{"formula": "Mg7S6Se", "sg": "Imm2", "xc": "PET-OMat-S (machine-learned potential)", "energy of formation [eV per atom]": -1.39}